DFT results

Within PBEsol, LaZnSi2 [P21/m, monoclinic] (uniaxial strain ε = -0.75% along [100]) is found to have a volume per atom of 19.3 Å^3/atom.
Within r2SCAN, Nb3SnC [Cmcm, orthorhombic] is found to have a volume per atom of 16.3 Å^3/atom.
SrAg2S2 [I41/amd, tetragonal] was studied in r2SCAN, where its conduction-band effective mass equals 0.28 m₀.
UAg2 [Cmcm, orthorhombic] was studied in PBEsol, where its ΔEf equals 0.55 eV per atom.
As4S2TeSeCl4 [Cm, monoclinic] was studied in HSE06+D3, where its average distance from the As site to its 6 nearest neighbors equals 2.706 Å.
Pb5SnS5Se [Pm, monoclinic] was studied in HSE06, where its cell length a equals 7.353 Å, its b-axis length equals 4.224 Å, its lattice constant c equals 10.38 Å, its density equals 7.184 g/cm^3, its ⟨dNN⟩ equals 2.872 Å and its angle β between the conventional lattice vectors a and c equals 90.33 °.
Within PBEsol, a free-standing 2D crystal of HfSn2S6 (under an in-plane biaxial strain of +4.8%) is found to have an electron affinity of 5.84 eV.
C4F6 [R-3m, rhombohedral] was studied in r2SCAN+D3(BJ) (remark: doubtful), where its cell length a equals 7.695 Å, its lattice constant c equals 7.969 Å and its average F-site bond length (first coordination sphere) equals 1.341 Å.